Relaxed structures from a DFT study of MoI4 adsorbed on Mo(110) precovered with 10.7 O per nm²

They can include metastable forms and reference structures, such as a clean host or a free molecule. Learned potentials proposed many of the starting structures, and made any amorphous part.

A slab (I4Mo65O12), relaxed in rev-vdW-DF2 with the first 32 atoms held:
81
Lattice="10.9074 0 0 -3.6358 10.2836 0 0 0 25" pbc="T T F"
Mo 0 0 6
Mo 2.727 0 6
Mo 5.454 0 6
Mo 8.181 0 6
Mo -0.909 2.571 6
Mo 1.818 2.571 6
Mo 4.545 2.571 6
Mo 7.272 2.571 6
Mo -1.818 5.142 6
Mo 0.909 5.142 6
Mo 3.636 5.142 6
Mo 6.363 5.142 6
Mo -2.727 7.713 6
Mo 0 7.713 6
Mo 2.727 7.713 6
Mo 5.454 7.713 6
Mo 0.909 1.285 8.226
Mo 3.636 1.285 8.226
Mo 6.363 1.285 8.226
Mo 9.089 1.285 8.226
Mo 0 3.856 8.226
Mo 2.727 3.856 8.226
Mo 5.454 3.856 8.226
Mo 8.181 3.856 8.226
Mo -0.909 6.427 8.226
Mo 1.818 6.427 8.226
Mo 4.545 6.427 8.226
Mo 7.272 6.427 8.226
Mo -1.818 8.998 8.226
Mo 0.909 8.998 8.226
Mo 3.636 8.998 8.226
Mo 6.363 8.998 8.226
Mo 0.036 0.029 10.421
Mo 4.541 2.544 10.449
Mo -2.715 7.696 10.443
Mo 5.492 7.695 10.437
Mo -0.905 2.574 10.462
Mo 1.823 2.575 10.482
Mo 7.297 2.558 10.452
Mo 0.92 5.112 10.474
Mo 3.629 5.134 10.537
Mo 6.333 5.16 10.483
Mo 9.077 5.151 10.454
Mo 0.026 7.679 10.466
Mo 2.777 7.674 10.454
Mo 1.87 10.25 10.475
Mo -0.874 10.27 10.47
Mo 4.597 10.268 10.464
Mo 5.46 3.782 12.566
Mo 3.916 8.825 12.643
Mo -1.655 9.026 12.618
Mo 6.63 9.098 12.622
Mo 6.446 1.126 12.7
Mo 3.756 1.179 12.728
Mo 1.005 1.268 12.691
Mo 9.17 1.255 12.707
Mo -0.055 3.847 12.725
Mo 8.13 3.835 12.689
Mo 1.891 6.266 12.713
Mo -0.983 6.419 12.719
Mo 7.207 6.506 12.675
Mo 1.12 8.863 12.703
Mo 2.752 3.678 12.848
Mo 4.495 6.099 13.594
O 5.624 7.738 13.728
O 7.8 0.194 13.836
O 0.374 5.506 13.845
O 2.502 7.903 13.825
O -0.385 8.081 13.832
O 5.082 0.175 13.883
O 2.301 0.29 13.885
O 10.509 0.332 13.902
O 6.759 2.818 13.871
O 1.221 2.873 13.931
O 9.438 2.921 13.878
O 2.852 5.232 14.159
Mo 6.248 4.487 14.922
I 8.348 6.262 15.228
I 4.001 2.726 15.273
I 4.797 6.348 16.384
I 7.142 3.198 17.175

A slab (I4Mo65O12), relaxed in rev-vdW-DF2 with the first 32 atoms held:
81
Lattice="10.9074 0 0 -3.6358 10.2836 0 0 0 25" pbc="T T F"
Mo 0 0 6
Mo 2.727 0 6
Mo 5.454 0 6
Mo 8.181 0 6
Mo -0.909 2.571 6
Mo 1.818 2.571 6
Mo 4.545 2.571 6
Mo 7.272 2.571 6
Mo -1.818 5.142 6
Mo 0.909 5.142 6
Mo 3.636 5.142 6
Mo 6.363 5.142 6
Mo -2.727 7.713 6
Mo 0 7.713 6
Mo 2.727 7.713 6
Mo 5.454 7.713 6
Mo 0.909 1.285 8.226
Mo 3.636 1.285 8.226
Mo 6.363 1.285 8.226
Mo 9.089 1.285 8.226
Mo 0 3.856 8.226
Mo 2.727 3.856 8.226
Mo 5.454 3.856 8.226
Mo 8.181 3.856 8.226
Mo -0.909 6.427 8.226
Mo 1.818 6.427 8.226
Mo 4.545 6.427 8.226
Mo 7.272 6.427 8.226
Mo -1.818 8.998 8.226
Mo 0.909 8.998 8.226
Mo 3.636 8.998 8.226
Mo 6.363 8.998 8.226
Mo 10.886 0.011 10.438
Mo 7.252 2.591 10.448
Mo 5.433 0.013 10.452
Mo 8.174 0.005 10.465
Mo 1.793 2.584 10.458
Mo 4.518 2.581 10.456
Mo 9.983 2.57 10.456
Mo 0.869 5.167 10.485
Mo 3.592 5.177 10.492
Mo 6.331 5.174 10.468
Mo 9.068 5.153 10.46
Mo -2.727 7.727 10.48
Mo -0.004 7.717 10.474
Mo 2.683 7.74 10.494
Mo 5.43 7.724 10.467
Mo -0.919 10.28 10.478
Mo -1.836 9.021 12.587
Mo 0.9 1.293 12.715
Mo 9.038 1.35 12.691
Mo 3.593 1.419 12.668
Mo 6.322 1.411 12.665
Mo -0.11 3.871 12.682
Mo 2.606 3.928 12.709
Mo 5.335 3.943 12.688
Mo 8.073 3.891 12.687
Mo 7.124 6.446 12.691
Mo 6.351 9.025 12.707
Mo 3.592 9.116 12.669
Mo -1.047 6.448 12.819
Mo 1.569 6.527 12.808
Mo 4.376 6.515 12.785
Mo 0.881 9.103 12.8
O 2.352 10.104 13.849
O -0.435 2.229 13.866
O 2.266 2.278 13.889
O 5.007 2.328 13.863
O 7.726 2.271 13.891
O -1.418 4.72 13.895
O 1.274 4.812 13.911
O 4.02 4.837 13.893
O 6.731 4.803 13.877
O 5.838 7.398 13.889
O -3.119 9.928 13.852
O 5.036 9.987 13.856
Mo 0.22 7.454 14.895
I 3.036 7.481 15.175
I -2.469 7.098 15.321
I -0.187 10.086 15.379
I 0.518 6.037 17.183

A slab (I4Mo65O12), relaxed in rev-vdW-DF2 with the first 32 atoms held:
81
Lattice="10.9074 0 0 -3.6358 10.2836 0 0 0 25" pbc="T T F"
Mo 0 0 6
Mo 2.727 0 6
Mo 5.454 0 6
Mo 8.181 0 6
Mo -0.909 2.571 6
Mo 1.818 2.571 6
Mo 4.545 2.571 6
Mo 7.272 2.571 6
Mo -1.818 5.142 6
Mo 0.909 5.142 6
Mo 3.636 5.142 6
Mo 6.363 5.142 6
Mo -2.727 7.713 6
Mo 0 7.713 6
Mo 2.727 7.713 6
Mo 5.454 7.713 6
Mo 0.909 1.285 8.226
Mo 3.636 1.285 8.226
Mo 6.363 1.285 8.226
Mo 9.089 1.285 8.226
Mo 0 3.856 8.226
Mo 2.727 3.856 8.226
Mo 5.454 3.856 8.226
Mo 8.181 3.856 8.226
Mo -0.909 6.427 8.226
Mo 1.818 6.427 8.226
Mo 4.545 6.427 8.226
Mo 7.272 6.427 8.226
Mo -1.818 8.998 8.226
Mo 0.909 8.998 8.226
Mo 3.636 8.998 8.226
Mo 6.363 8.998 8.226
Mo 0.037 0.028 10.421
Mo 4.541 2.543 10.449
Mo -2.715 7.695 10.443
Mo 5.492 7.694 10.436
Mo -0.905 2.574 10.462
Mo 1.823 2.574 10.483
Mo 7.298 2.557 10.453
Mo 0.922 5.111 10.474
Mo 3.63 5.133 10.539
Mo 9.078 5.149 10.454
Mo 6.334 5.159 10.482
Mo 0.027 7.678 10.466
Mo 2.777 7.673 10.453
Mo 1.87 10.248 10.475
Mo -0.874 10.269 10.47
Mo 4.598 10.267 10.464
Mo 5.461 3.779 12.566
Mo 3.917 8.823 12.641
Mo -1.654 9.024 12.617
Mo 6.631 9.097 12.623
Mo 6.447 1.124 12.7
Mo 3.757 1.177 12.729
Mo 1.006 1.267 12.691
Mo 9.172 1.254 12.708
Mo -0.054 3.844 12.725
Mo 8.131 3.834 12.689
Mo 1.891 6.264 12.716
Mo -0.982 6.417 12.719
Mo 7.207 6.503 12.673
Mo 1.121 8.861 12.702
Mo 2.753 3.677 12.849
Mo 4.497 6.093 13.601
O 5.623 7.734 13.726
O 7.802 0.193 13.835
O 0.375 5.505 13.845
O 2.504 7.901 13.824
O -0.384 8.08 13.831
O 5.083 0.172 13.883
O 2.301 0.288 13.885
O 10.51 0.329 13.903
O 6.761 2.815 13.87
O 1.221 2.871 13.931
O 9.438 2.919 13.879
O 2.852 5.23 14.162
Mo 6.246 4.482 14.923
I 8.349 6.255 15.227
I 4.002 2.721 15.275
I 4.8 6.347 16.388
I 7.139 3.195 17.179

A slab (I4Mo65O12), relaxed in rev-vdW-DF2 with the first 32 atoms held:
81
Lattice="10.9074 0 0 -3.6358 10.2836 0 0 0 25" pbc="T T F"
Mo 0 0 6
Mo 2.727 0 6
Mo 5.454 0 6
Mo 8.181 0 6
Mo -0.909 2.571 6
Mo 1.818 2.571 6
Mo 4.545 2.571 6
Mo 7.272 2.571 6
Mo -1.818 5.142 6
Mo 0.909 5.142 6
Mo 3.636 5.142 6
Mo 6.363 5.142 6
Mo -2.727 7.713 6
Mo 0 7.713 6
Mo 2.727 7.713 6
Mo 5.454 7.713 6
Mo 0.909 1.285 8.226
Mo 3.636 1.285 8.226
Mo 6.363 1.285 8.226
Mo 9.089 1.285 8.226
Mo 0 3.856 8.226
Mo 2.727 3.856 8.226
Mo 5.454 3.856 8.226
Mo 8.181 3.856 8.226
Mo -0.909 6.427 8.226
Mo 1.818 6.427 8.226
Mo 4.545 6.427 8.226
Mo 7.272 6.427 8.226
Mo -1.818 8.998 8.226
Mo 0.909 8.998 8.226
Mo 3.636 8.998 8.226
Mo 6.363 8.998 8.226
Mo 4.565 2.554 10.45
Mo 3.648 5.134 10.447
Mo 1.855 10.262 10.43
Mo 0.022 0 10.478
Mo -0.862 2.546 10.48
Mo 1.846 2.542 10.492
Mo 7.291 2.56 10.457
Mo -1.788 5.122 10.462
Mo 0.948 5.127 10.486
Mo 6.379 5.122 10.466
Mo -2.706 7.704 10.471
Mo 0.04 7.692 10.475
Mo 2.733 7.701 10.469
Mo 5.458 7.697 10.469
Mo -0.904 10.283 10.47
Mo 4.556 10.269 10.454
Mo 3.756 1.221 12.605
Mo -1.777 8.878 12.646
Mo 9.184 1.215 12.679
Mo 6.453 1.313 12.684
Mo 0.11 3.758 12.723
Mo 2.863 3.757 12.68
Mo 8.306 3.803 12.706
Mo 5.534 3.882 12.682
Mo -0.826 6.29 12.692
Mo 4.653 6.423 12.656
Mo 7.371 6.367 12.709
Mo 0.925 8.936 12.677
Mo 6.423 8.922 12.687
Mo 3.666 8.982 12.701
Mo 1.941 6.331 12.809
Mo 1.043 1.13 12.989
O -0.471 7.975 13.842
O 10.384 0.236 13.913
O 7.767 0.355 13.851
O 9.603 2.849 13.884
O 6.849 2.954 13.872
O 0.45 5.397 13.896
O 8.672 5.437 13.903
O 5.956 5.494 13.876
O 2.254 8.04 13.891
O 4.99 8.036 13.873
O 7.748 8.011 13.883
O 1.424 2.897 14.042
Mo 3.216 2.535 14.975
I 4.982 0.443 15.051
I 3.193 5.326 15.203
I 1.61 0.518 15.901
I 4.581 2.982 17.345

A slab (I4Mo65O12), relaxed in rev-vdW-DF2 with the first 32 atoms held:
81
Lattice="10.9074 0 0 -3.6358 10.2836 0 0 0 25" pbc="T T F"
Mo 0 0 6
Mo 2.727 0 6
Mo 5.454 0 6
Mo 8.181 0 6
Mo -0.909 2.571 6
Mo 1.818 2.571 6
Mo 4.545 2.571 6
Mo 7.272 2.571 6
Mo -1.818 5.142 6
Mo 0.909 5.142 6
Mo 3.636 5.142 6
Mo 6.363 5.142 6
Mo -2.727 7.713 6
Mo 0 7.713 6
Mo 2.727 7.713 6
Mo 5.454 7.713 6
Mo 0.909 1.285 8.226
Mo 3.636 1.285 8.226
Mo 6.363 1.285 8.226
Mo 9.089 1.285 8.226
Mo 0 3.856 8.226
Mo 2.727 3.856 8.226
Mo 5.454 3.856 8.226
Mo 8.181 3.856 8.226
Mo -0.909 6.427 8.226
Mo 1.818 6.427 8.226
Mo 4.545 6.427 8.226
Mo 7.272 6.427 8.226
Mo -1.818 8.998 8.226
Mo 0.909 8.998 8.226
Mo 3.636 8.998 8.226
Mo 6.363 8.998 8.226
Mo 4.564 2.554 10.45
Mo 3.647 5.133 10.447
Mo 1.854 10.262 10.429
Mo 0.021 0 10.478
Mo 2.731 -0.001 10.47
Mo -0.863 2.546 10.48
Mo 1.845 2.543 10.493
Mo 7.29 2.561 10.456
Mo -1.789 5.123 10.462
Mo 0.948 5.127 10.486
Mo 6.378 5.122 10.466
Mo -2.707 7.705 10.471
Mo 0.039 7.693 10.476
Mo 2.732 7.701 10.468
Mo 5.457 7.697 10.469
Mo 4.555 10.269 10.453
Mo 3.755 1.221 12.604
Mo -1.778 8.878 12.647
Mo 9.182 1.215 12.678
Mo 6.451 1.314 12.683
Mo 0.109 3.758 12.723
Mo 2.862 3.756 12.682
Mo 8.305 3.804 12.706
Mo 5.532 3.882 12.682
Mo -0.827 6.29 12.692
Mo 4.652 6.424 12.656
Mo 7.37 6.367 12.709
Mo 0.924 8.936 12.676
Mo 6.422 8.922 12.687
Mo 3.664 8.983 12.702
Mo 1.941 6.331 12.81
Mo 1.041 1.128 12.989
O 7.765 0.355 13.85
O -0.471 7.975 13.842
O 10.38 0.236 13.913
O 9.601 2.85 13.884
O 6.847 2.955 13.872
O 0.45 5.396 13.896
O 8.671 5.438 13.903
O 5.955 5.495 13.876
O 2.252 8.041 13.891
O 4.989 8.037 13.873
O 7.746 8.011 13.883
O 1.419 2.895 14.044
Mo 3.208 2.535 14.979
I 4.987 0.455 15.052
I 3.195 5.324 15.204
I 1.613 0.499 15.885
I 4.528 2.969 17.375

A slab (Mo64O12), relaxed in rev-vdW-DF2 with the first 32 atoms held:
76
Lattice="10.9074 0 0 -3.6358 10.2836 0 0 0 25" pbc="T T F"
Mo 0 0 6
Mo 2.727 0 6
Mo 5.454 0 6
Mo 8.181 0 6
Mo -0.909 2.571 6
Mo 1.818 2.571 6
Mo 4.545 2.571 6
Mo 7.272 2.571 6
Mo -1.818 5.142 6
Mo 0.909 5.142 6
Mo 3.636 5.142 6
Mo 6.363 5.142 6
Mo -2.727 7.713 6
Mo 0 7.713 6
Mo 2.727 7.713 6
Mo 5.454 7.713 6
Mo 0.909 1.285 8.226
Mo 3.636 1.285 8.226
Mo 6.363 1.285 8.226
Mo 9.089 1.285 8.226
Mo 0 3.856 8.226
Mo 2.727 3.856 8.226
Mo 5.454 3.856 8.226
Mo 8.181 3.856 8.226
Mo -0.909 6.427 8.226
Mo 1.818 6.427 8.226
Mo 4.545 6.427 8.226
Mo 7.272 6.427 8.226
Mo -1.818 8.998 8.226
Mo 0.909 8.998 8.226
Mo 3.636 8.998 8.226
Mo 6.363 8.998 8.226
Mo -0.026 7.728 10.41
Mo 2.69 7.74 10.446
Mo 2.702 0.01 10.469
Mo 5.425 0.007 10.463
Mo 8.165 0.007 10.49
Mo 10.881 0.019 10.46
Mo 1.79 2.589 10.476
Mo 4.524 2.583 10.482
Mo 7.259 2.582 10.483
Mo 9.989 2.576 10.489
Mo 0.885 5.173 10.488
Mo 3.599 5.177 10.481
Mo 6.342 5.165 10.489
Mo 9.079 5.161 10.473
Mo 5.429 7.735 10.465
Mo 8.167 7.739 10.457
Mo 7.151 6.424 12.649
Mo 1.649 6.528 12.643
Mo -1.798 8.995 12.584
Mo 9.049 1.333 12.74
Mo 3.616 1.42 12.656
Mo 6.321 1.387 12.725
Mo -0.134 3.869 12.732
Mo 2.605 3.934 12.732
Mo 5.322 3.945 12.728
Mo 8.066 3.87 12.737
Mo -1.084 6.454 12.665
Mo 4.352 6.55 12.725
Mo 0.884 9.049 12.669
Mo 6.364 8.989 12.74
Mo 3.588 9.097 12.659
Mo 0.921 1.295 12.754
O 1.263 4.971 13.843
O -0.422 2.234 13.919
O 2.309 2.265 13.903
O 4.989 2.296 13.9
O 7.729 2.259 13.942
O 6.752 4.849 13.885
O -1.448 4.898 13.889
O 3.984 4.918 13.889
O 5.838 7.35 13.861
O -3.052 9.867 13.862
O 4.998 9.922 13.872
O 2.209 9.965 13.86
